(010)-oriented Nb1 O4 Ti1 surface (space group Cmmm, #65), 13.6 Å thick | r²SCAN | N(E) within ~0.2 eV of E_F: 0.559 states/eV per atom
NbMoCr2N2 (space group P4mm), (110) surface, 4.2 Å film | PBE (remark: doubtful) | N(E) within ~0.2 eV of E_F: 0.981 states/eV per atom
Ag2In3 (space group P-3m1) | vdW-DF-cx | N(E) within ~0.2 eV of E_F: 0.384 states/eV per atom
Ge2 Li2 Mg1 Sn1 (space group R3m, #160) | PBE | N(E) within ~0.2 eV of E_F: 0.162 states/eV per atom
(110)-oriented cubic scandium nitride surface, 11.2 Å thick | LDA (remark: doubtful) | N(E) within ~0.2 eV of E_F: 0.071 states/eV per atom
LaNiBP (space group P4/nmm), (100) surface, 12.1 Å film | PBEsol | N(E) within ~0.2 eV of E_F: 0.384 states/eV per atom
(110)-oriented cubic zirconium nitride surface, 13.0 Å thick | PBE | N(E) within ~0.2 eV of E_F: 0.453 states/eV per atom
Bi1 Na1, thin film exposing the (110) face, t_film ≈ 14 Å, surface ∥ parent {100}_cubic | LDA | N(E) within ~0.2 eV of E_F: 0.453 states/eV per atom
(010)-oriented Co1 Ge1 Ni1 Si1 surface (space group P2_1/m, #11), 4.9 Å thick | PBE | N(E) within ~0.2 eV of E_F: 0.621 states/eV per atom
Fe2Co4Ni, (100) film, about 10 Å thick (on the ordered crystal's own axes), with Mn for the outermost Co | PBEsol | N(E) within ~0.2 eV of E_F: 1.192 states/eV per atom | spin polarisation near the Fermi level: -55.20 % | max. atomic spin moment m_s: 3.404 Bohr magnetons
Nb1 S1 Se1 (space group R3m, #160), 2D sheet, 2-layer stack | vdW-DF | N(E) within ~0.2 eV of E_F: 0.920 states/eV per atom
Cu (copper), thin film exposing the (110) face, ca. 10 Å thick | PBEsol (remark: doubtful) | N(E) within ~0.2 eV of E_F: 0.312 states/eV per atom
Ge1 Ni1 Pt1 Si1 (space group P2_1/m, #11) | PW91 | N(E) within ~0.2 eV of E_F: 0.343 states/eV per atom
(001)-oriented K2NiF4-type Ba2RuO4 surface, 13.6 Å thick | PBE | N(E) within ~0.2 eV of E_F: 0.491 states/eV per atom | spin polarisation near the Fermi level: -24.03 % | max. atomic spin moment m_s: 0.914 Bohr magnetons
(11-20)-oriented Al2 Ca1 Si2 surface (space group P-3m1, #164), 6.2 Å thick | PBEsol | N(E) within ~0.2 eV of E_F: 0.287 states/eV per atom
alpha-bismuth | PBEsol (remark: doubtful) | N(E) within ~0.2 eV of E_F: 0.063 states/eV per atom
(110)-oriented Ta3 Ti1 surface (space group Fm-3m, #225), 4.7 Å thick | optB88-vdW | N(E) within ~0.2 eV of E_F: 1.284 states/eV per atom
TiTaCoAl3 (space group Amm2), (010) surface, 3.8 Å film | PBEsol | N(E) within ~0.2 eV of E_F: 0.789 states/eV per atom | max. atomic spin moment m_s: 0.000 Bohr magnetons
Cu2 Th1 (space group P6/mmm, #191) | PBEsol | N(E) within ~0.2 eV of E_F: 0.695 states/eV per atom | average band velocity magnitude at E_F: 4.157 10⁵ m/s
W4As3Te2I3 (space group Pm), sheet, 2 layers | PBE+D3(BJ) | N(E) within ~0.2 eV of E_F: 0.459 states/eV per atom
TiSnSe4 (space group C2/m), sheet, 1 layer | PBE+D3(BJ) | N(E) within ~0.2 eV of E_F: 0.214 states/eV per atom
Al9 Rh2, thin film exposing the (001) face, t ≈ 9 Å, outermost Al atoms replaced with Pt | revPBE | N(E) within ~0.2 eV of E_F: 0.455 states/eV per atom
HfTaNbC3 (space group I4mm), (110) surface, 4.5 Å film | r²SCAN | N(E) within ~0.2 eV of E_F: 0.367 states/eV per atom
CrSi (space group P213) | PBE | N(E) within ~0.2 eV of E_F: 1.028 states/eV per atom | spin polarisation near the Fermi level: 9.88 % | max. atomic spin moment m_s: 0.423 Bohr magnetons